Computed values

r2SCAN+rVV10 gives a surface Ti atom (bonded to 4 O, and to S of the adsorbate; 1.5 Å below the adsorbate-free surface's top heavy atom) beside the adsorbed product of the step OH* + EtSH → SEt* + H2O on hydroxyl-covered anatase TiO₂(001) with a terminal OH density of 4.7 × 10¹⁴ cm⁻² (θ = 0.78 nm⁻²) (remark: the real surface's full reconstruction is left out; the product may have lower forms) a shortest Ti-O bond distance of 1.76 Å, a longest Ti-O bond distance of 2.03 Å and a Ti–S bond length to the adsorbate of 2.33 Å.

r2SCAN+rVV10 predicts that a surface Ti atom (bonded to 3 O, and to O of the adsorbate; 0.6 Å above the adsorbate-free surface's top heavy atom) beside adsorbed atomic O on O-terminated TiN(111) (1 ML of O on the sites of the next N layer, with H on one third of the O atoms) (θ = 1.08 nm⁻²) (remark: an idealized termination; a bond of the surface opens) has a shortest Ti-O bond distance of 1.81 Å, a longest Ti-O bond distance of 1.85 Å and a Ti–O bond length to the adsorbate of 1.82 Å.